transition-state theory on rev-vdW-DF2//r2SCAN+rVV10 gives the reaction SnH4(g) + H* → SnH3* + H2(g) (exchange with a surface group; the molecule's Sn atom gives one of its own H atoms to the leaving group, and takes the surface's) at a surface Si atom at a step's edge on hydrogen-passivated silicon (001) 2×1 surface having SB steps without rebonded edge atoms (4.73 nm² supercell) (remark: not checked against measurements) a log10 of the rate of crossing the barrier in s⁻¹ (from the gas at 1 Torr, per free site, 400 °C) of -7.9, a log10 of the rate of crossing the barrier in s⁻¹ (from the gas at 1 Torr, per free site, 600 °C) of -5.0, a log10 of the rate of crossing the barrier in s⁻¹ (from the gas at 1 Torr, per free site, 800 °C) of -3.1, a log10 of the rate of crossing the barrier in s⁻¹ (from the gas at 1 Torr, per free site, 1000 °C) of -1.8 and a log10 of the rate constant of crossing the barrier in s⁻¹ (from the adsorbed state, 400 °C) of 0.1. rev-vdW-DF2 gives the decomposition of SiBr3N(CH3)2* into SiBr2N(CH3)2* and Br* over Si/Ti-terminated TiSi2(131) in the C54 phase (lattice constants ordered a < b < c) (remark: this method missed its lab check; no saddle was found on the path) an energy of the proposed path's top above the adsorbed reactant of 0.03 eV and an energy of the proposed path's top relative to the gas-phase reactant of -1.33 eV. r2SCAN+rVV10 predicts that the reaction N-H* + SiH3(NEt2) → N-SiH3* + HNEt2 (first ligand exchange) on (0001)-oriented beta-Si3N4 with surface concentrations of 6.0 NH2/nm2 and 6.0 NH/nm2 (cell area 1.50 nm²) has a calculated gap of the thin slab with its surface states (before the step) of 3.70 eV, a calculated gap of the thin slab with its surface states (at the transition state) of 3.78 eV and a calculated gap of the thin slab with its surface states (after the step, with any gaseous product gone) of 3.90 eV. HSE06 hybrid DFT predicts that an O vacancy with added N near the interface of orthorhombic HfO2(100) on amorphous SiO2 (in o-HfO2, 0.3 Å away from interface 1) (remark: one site in one model; the defect moves or rebonds away from this site) has a net spin moment (charge state +3) of 2 μB, a length of the N atom's shortest bond, to O (charge state +3) of 1.215 Å, an intrinsic atomic orbital (IAO) charge of the N atom (charge state +3) of -0.10 e and a largest Hirshfeld spin of one atom, on N (charge state +3) of 1.07 μB. rev-vdW-DF2//r2SCAN+rVV10 predicts that the reaction O-H* + BCl3 + MeNH2 → O-BCl2* + MeNH2·HCl (first ligand exchange) on low-cristobalite SiO2(101) carrying 4.9 single (Q³) SiOH groups per 100 Å² (cell area 1.63 nm²) (remark: r2SCAN+rVV10 missed its lab check on barriers; a barrierless path may exist; a higher saddle may lie on the way; the saddle covers only a later part of the step; the saddle covers only part of the step) has a reverse barrier (from the adsorbed products) of 0.12 eV. HSE06 hybrid DFT predicts that Cl on C's site next to P on C's site in 4H-SiC (space group P63mc) (4H polytype, charge -1, spin 1/2, on the hexagonal site of C and the quasi-cubic site of C, about C1 symmetry, nucleus: P with 4 Si at 2.10 to 2.15 Å, part of the defect, 4.85 Å from the atom with the most spin) (remark: probably depends on the cell's size) has a net spin on the atom (in its Voronoi cell) of 0.000 electrons. ωB97M-V//r2SCAN+rVV10 predicts that N2 adsorbed on bare MgO(100) (coverage 0.71 per nm², intact) has an adsorption energy (negative if bound) of -0.17 eV. r2SCAN+rVV10 predicts that a surface W atom (bonded to 10 W, and to C and In of the adsorbate; level with the adsorbate-free surface's top heavy atom) beside the adsorbed product of the step InMe3 → InMe2* + Me* on clean W(110) surface (coverage 0.88 × 10¹⁴ cm⁻²) (remark: the product may have lower forms) has a shortest bond length W-W of 2.71 Å, a longest bond length W-W of 3.16 Å, a bond length W-C (to the adsorbate) of 2.30 Å and a bond length W-In (to the adsorbate) of 3.33 Å. r2SCAN+rVV10//rev-vdW-DF2 predicts that the reaction (CH3)2NNH2* → N(CH3)2* + NH2* on Mo(110) precovered with 2.3 acac per nm² (1.75 nm² cell, acac: acetylacetonate) (remark: the same calculation in rev-vdW-DF2 missed its lab check on clean surfaces' barriers; the layer has a lower arrangement that the search missed) has an activation barrier from the adsorbed reactant of 0.52 eV. r2SCAN meta-GGA predicts that Gd-substituted wurtzite GaN (33.3% cation-site substitution) ((0001) layer under equibiaxial strain of -1%, one Ga32Gd16N48 special quasi-random cell, domain-wall-free polarity inversion through the h-BN-like layered structure) (remark: not checked against measurements) has a switching barrier of 372.1 meV per formula unit and an energy of the reversed state relative to the start, with the dopants left in place of 2.2 meV per formula unit. r2SCAN meta-GGA predicts that migration of the ruthenium interstitial in bromellite (BeO) (path: the lowest for long-range travel within one plane, charge +1) (remark: a rival form or path lies close; the supercell may bias an open shell's anisotropy; a doubtful electronic state; it may have changed its form; not checked against measurements) has a migration barrier at -2% biaxial strain in the (001) plane of 1.362 eV. r2SCAN+rVV10 gives the reaction Cl* + H* → HCl(g) (recombinative desorption) at facing atoms of two dimer rows (Ge-Cl and Ge-H) on H-terminated Ge(001)-(2×1) except at the reaction site (2.56 nm² supercell) (remark: not checked against measurements; a state with two lone dangling bonds may have a lower, spin-polarized form) a reaction energy (to the separated products) of 2.39 eV. r2SCAN ΔSCF gives Hf on Ge's site next to interstitial H in α-quartz GeO2 (space group P3121) (charge +1, atom: Hf with 4 O at 1.91 to 2.08 Å, part of the defect) (remark: such values missed their lab check, which had only other elements; the frozen core may make Hf's shifts 10 to 20% too large) a core-level Hf 4f binding-energy shift (relative to Hf on Ge's site at charge 0) of 1.28 eV, an initial-state part of the Hf 4f shift (relative to Hf on Ge's site at charge 0) of 1.27 eV and a final-state (screening) part of the Hf 4f shift (relative to Hf on Ge's site at charge 0) of 0.01 eV. rev-vdW-DF2 predicts that adsorbed Al(CH3)2 on a NiAl(110) surface terminated by aluminum and nickel and already carrying 2.4 acetylacetonate ligands per square nanometer (1.64 nm² cell, acac: acetylacetonate) has a net Bader charge on the adsorbate of 0.63 e, a work function change on adsorption of 0.04 eV and a highest harmonic wavenumber of the adsorbate of 3030 cm-1. RPBE on r2SCAN geometries gives Nb migration by the vacancy mechanism in V2AlC (space group P63/mmc) (on Al's site, paired with a vacancy of Al) (remark: the same calculation in r2SCAN missed its lab check) an activation energy of diffusion at a fixed vacancy concentration of 1.06 eV. HSE06 on r2SCAN geometries gives an additional rhodium atom in the amorphous Si2N2O matrix (total charge 0, sample mean over the set of cells) (remark: not checked against measurements; a learned potential made the glass; the guest binds to a flaw of the glass in some cells; a lower path may be missing) a barrier to migrate 10 Å from its lowest site of 2.35 eV. r2SCAN on HSE06 geometries gives an oxygen atom occupying a nitrogen lattice site paired with a lithium atom occupying a gallium lattice site in wurtzite GaN (charge +1, spin 1, about C1 symmetry, nucleus: O with 1 Li at 1.91 Å and 3 Ga at 1.95 to 1.98 Å, part of the defect, 3.45 Å from the atom with the most spin) a quadrupole coupling eQVzz/h of ¹⁷O of 4.07 MHz and a net spin on the atom (in its Voronoi cell) of 0.007 electrons. rev-vdW-DF2 predicts that I loss from SiH2I2* to give SiH2I* and I* on the Si-terminated (112) facet of tetragonal-phase MoSi2 already covered by 5.6 I adatoms per nm² (supercell area of 1.24 nm²) (remark: this method missed its lab check on clean surfaces' barriers; the surface itself rearranges; the layer rearranges into a higher form than its reference, and a lower one may exist; an adsorbed state may be short-lived; the barrier may be far too high, as the path may not begin at the reactant's lowest pose; the search may have missed a lower arrangement of the layer) has a reverse activation barrier from the separately adsorbed products of 0.82 eV. r2SCAN on HSE06 geometries predicts that a zirconium atom occupying an aluminum lattice site paired with a magnesium atom occupying an aluminum lattice site in 2H-AlN (charge +1, spin 1/2, about Cs symmetry, nucleus: Zr with 5 N at 2.03 to 2.91 Å, part of the defect, 5.03 Å from the atom with the most spin) (remark: the isotropic part is numerically unsure by about 3 MHz; rough, as it's sensitive to the k-mesh; the isotropic part lacks core polarization; in a test radical the isotropic part was over 25% off the all-electron value) has an isotropic ⁹¹Zr hyperfine coupling a of -5.25 MHz. rev-vdW-DF2 predicts that an ordered monolayer of the alkyne C12H5F17 (R-C≡CH → RCC* + ½ H2, R = 1H,1H,2H,2H-perfluorodecyl) on bare Ag(111) surface (grafting density 2.32 molecules/nm², 1 per simulation cell) (remark: this kind of calculation missed its lab check) has a monolayer thickness (from the uncoated surface's top atom to the molecules', not counting H) of 10.7 Å. PBEsol on HSE06 geometries gives mercury at a substitutional site in cubic diamond (C) (charge +1, spin 3/2, about Td symmetry, nucleus: C with 4 C at 1.52 to 1.55 Å, 2.27 Å from the atom with the most spin, mean of 12 alike) an isotropic ¹³C hyperfine coupling a of 9.45 MHz, an axial ¹³C hyperfine coupling b (A∥ = a + 2b) of 1.69 MHz and a net spin on the atom (in its Voronoi cell) of 0.038 electrons. HSE06 hybrid DFT predicts that an indium atom occupying a zinc lattice site paired with a silver atom occupying a zinc lattice site in B4 ZnO (charge +1, spin 1/2, about C1 symmetry, nucleus: O with 4 Zn at 1.97 to 2.01 Å, 3.06 Å from the atom with the most spin) has an isotropic ¹⁷O hyperfine coupling a of -7.56 MHz, an axial ¹⁷O hyperfine coupling b (A∥ = a + 2b) of -2.28 MHz, a quadrupole coupling eQVzz/h of ¹⁷O of 0.63 MHz, a field-gradient asymmetry η of 0.27, a net spin on the atom (in its Voronoi cell) of 0.014 electrons and a net s spin on the atom (in its PAW sphere) of 0.001 electrons. HSE06 hybrid DFT gives an O vacancy capturing one H in amorphous In-La-O (In:La = 5:1) (remark: a learned potential made the glass; not checked against measurements) a standard deviation over sites of the reaction energy per H of filling the vacancy from H2 gas (charge 0 when empty and +1 when filled, Fermi level at the conduction band minimum) of 0.33 eV and a standard deviation over sites of the reaction energy per H of filling the vacancy from H2 gas (charge +2 when empty and +1 when filled, Fermi level at the conduction band minimum) of 0.14 eV. RPBE on r2SCAN geometries gives iridium diffusing by the vacancy mechanism in WC (space group P-6m2) (substitutional on the C site, paired with V_C) (remark: the same calculation in r2SCAN missed its lab check) an activation energy of diffusion at a fixed vacancy concentration of 2.48 eV.